Computed values

DFT-PBEsol run on Ba4 Ca1 Zn1, (101)-cut slab, about 8 Å thick (on the ordered crystal's own axes) finished: electronic DOS in a window of about ±0.2 eV centered on the Fermi energy = 1.849 states/eV per atom
HISS run on Sr4Au2N (I4/mmm) finished: electronic DOS in a window of about ±0.2 eV centered on the Fermi energy = 0.365 states/eV per atom
DFT-HSE06 run on Heusler MnCu2In, (110) surface plane, 4.3 Å film finished: electronic DOS in a window of about ±0.2 eV centered on the Fermi energy = 0.300 states/eV per atom, spin polarisation of the electronic states near the Fermi level = -14.66 %, maximum local spin moment = 4.514 μB
DFT-HSE06 run on C1 Mo2 N3 Nb2 (P2/m), (110) surface plane, 12.7 Å film finished: electronic DOS in a window of about ±0.2 eV centered on the Fermi energy = 0.285 states/eV per atom
r2SCAN+D3(BJ) run on Ag3 Ca1 Sr2 (P-3m1), (11-20) surface plane, 8.0 Å film finished: electronic DOS in a window of about ±0.2 eV centered on the Fermi energy = 0.724 states/eV per atom
r2SCAN+SOC run on Ca4 Mg1 Sr1 (P4/mmm), (110) surface plane, 8.5 Å film finished: electronic DOS in a window of about ±0.2 eV centered on the Fermi energy = 1.106 states/eV per atom
DFT (LDA) run on Sc7Co2Se2 (Imm2), (010) surface, 6.9 Å film finished: electronic DOS in a window of about ±0.2 eV centered on the Fermi energy = 1.258 states/eV per atom
DFT-r2SCAN run on CaPb (P4/mmm), (110) surface, 20.1 Å film finished: electronic DOS in a window of about ±0.2 eV centered on the Fermi energy = 0.460 states/eV per atom
MVS run on Au1 Pd4 Sc1 (Cmmm) finished: electronic DOS in a window of about ±0.2 eV centered on the Fermi energy = 0.326 states/eV per atom
DFT-r2SCAN run on Pt4 Ta3 (I4/mmm), (110) surface plane, 11.9 Å film finished: electronic DOS in a window of about ±0.2 eV centered on the Fermi energy = 0.489 states/eV per atom
DFT-PBEsol run on Cu1 Ru4 Zr5 (P4/mmm), (110) surface plane, 6.8 Å film finished: electronic DOS in a window of about ±0.2 eV centered on the Fermi energy = 0.819 states/eV per atom
DFT-HSE06 run on Al2 Fe3 Ge1 (P63/mmc), (10-10) surface plane, 8.4 Å film finished: electronic DOS in a window of about ±0.2 eV centered on the Fermi energy = 0.296 states/eV per atom, spin polarisation of the electronic states near the Fermi level = -18.74 %, maximum local spin moment = 2.839 μB